First-principles data

4H-SiC, Al at the Si position neighboring P at the C position, 4H polytype, 0 charge state, at the C site with 4 Si neighbors at 1.89 Å and the Si site with 4 C neighbors at 1.88–1.89 Å
functional: DFT-r2SCAN
remark: such values missed their lab check
ΔE_B(C 1s) relative to the perfect crystal (initial state, mean of 3 atoms 2.4 Å from the defect centre): -0.68 eV
ΔE_B(Si 2p) relative to the perfect crystal (initial state, mean of 3 atoms 2.7 Å from the defect centre): 0.00 eV
ΔE_B(Si 2p) relative to the perfect crystal (initial state, mean of 4 atoms 3.2 Å from the defect centre): -0.11 eV
ΔE_B(Si 2p) relative to the perfect crystal (initial state, mean of 3 atoms 3.7 Å from the defect centre): -0.14 eV
initial-state chemical shift of the carbon 1s binding energy for one atom 3.9 Å from the centre of the defect, referenced to the perfect lattice: 0.14 eV
initial-state chemical shift of the silicon 2p binding energy for one atom 4.3 Å from the centre of the defect, referenced to the perfect lattice: 0.26 eV